First-principles data

r²SCAN predicts that monoclinic AlZn3Y2 (#8) has a spectral width of the hyperbolic regime of 0.00 eV and an interband ε_2 averaged over 800–2500 nm of 36. r²SCAN predicts that monoclinic Al3La2Si2 (#12) has a Drude plasma frequency of 3.97 eV, an RMS Fermi velocity of 5.70 ×10⁵ m/s, a ρ·λ of 19.1 ×10⁻¹⁶ Ω m², a minimum unscreened plasma frequency of 3.38 eV, a maximum plasma frequency of 4.29 eV and a resistivity–mean free path product along the best axis of 16.7 ×10⁻¹⁶ Ω m². r²SCAN gives orthorhombic Ga2RhCa (#63) an average net Bader charge per Ca atom of 1.38 e, an average net Bader charge per Rh atom of -1.25 e and an average net Bader charge per Ga atom of -0.07 e. r²SCAN gives monoclinic Ac2Sr3N4 (#12) a ρλ product along the least favorable axis of 348 ×10⁻¹⁶ Ω m².